* atomic O adsorbed on amorphous SiO2 with 4.1 Si-CH3 per nm², coverage 0.69 per nm², reacted: CH3O (with CH3 from the surface, on Si): HSE06-D3//r2SCAN+rVV10 (remark: not checked against measurements; one small patch, and a learned potential made the glass; other products may be lower) adsorption energy with surface reaction, referenced to the gas-phase molecule (exothermic negative) -5.26 eV
* CO* → C* + O* on CO-precovered Ru(0001) (5.9 CO/nm²), A = 1.02 nm²: r2SCAN+rVV10//rev-vdW-DF2 (remark: the same calculation in rev-vdW-DF2 missed its lab check on clean surfaces' barriers; any barrier to entering the layer is left out) ETS relative to the gas-phase reactant 0.00 eV